When CaLaPdAu (Amm2) (cell parameters taken from CaLaPdCu) is calculated with r²SCAN, the phonon-limited resistivity at 300 K is 25.3 μΩ cm.
We ran PET-OMat-S (machine-learned potential) on PtSi4C4Sn (P3m1) (+1.5% biaxial strain in the (11-20) plane) and found that its lowest optical phonon at the zone centre (negative if imaginary) is 53.51 cm⁻¹.
We ran SevenNet-0 (machine-learned potential) on CaAlAsO (P63mc) and found that its volume is 19.2 Å³/atom.
We ran r²SCAN on AlB₃SbAs₃ (Cm) and found that its computed band gap is 0.55 eV.
We ran HSE on CaNiPd (Imma) and found that its computed band gap is 0.00 eV.
We ran HSE on Ti3Te4 (R-3m) and found that its computed band gap is 0.00 eV.
When Mg₄LaY (F-43m) is calculated with PET-OMAD-S (machine-learned potential), the lowest optical phonon at the zone centre (negative if imaginary) is 70.27 cm⁻¹.
We ran r²SCAN on YNiC₂ (Amm2) and found that its volume is 12.1 Å³/atom.